Calculated properties

According to r²SCAN, neutral V_{Co} in CoTiAs (space group Pnma) (Co-rich chemical potentials) has a formation energy of 0.59 eV.

At the r²SCAN level, neutral V_{Al} in rhombohedral perovskite AlLaO3 (Al-rich chemical potentials) shows a formation energy of 13.02 eV.

According to r²SCAN, neutral V_{O} in ZnLa2O4 (space group Pnma) (4c site (0.25, 0.25, 0.04), under O-rich conditions) has a formation energy of 4.51 eV.

At the r²SCAN level, neutral V_{B} in oP10-FeB4 (4g (0.25, 0.69, 0), boron-rich growth) shows a formation energy of -0.46 eV.

At the r²SCAN level, neutral V_{B} in Fe5B2P (space group I4/mcm) (B-rich chemical potentials) shows a formation energy of 1.10 eV.

At the r²SCAN level, neutral V_{O} in CuLa3O6 (space group P2/m) (Wyckoff position 2j (0.5, 0.25, 0), O-rich limit) shows a formation energy of 2.35 eV.

At the r²SCAN level, neutral V_{Cu} in Cu5Si2S7 (space group Cc) (Wyckoff position 4a at (0.21, 0.34, 0.07), Cu-rich limit) shows a formation energy of 0.87 eV.

At the r²SCAN level, a neutral Ba vacancy in BaCo2Ge2 (space group I4/mmm) (Ba-rich) shows a formation energy of 3.64 eV.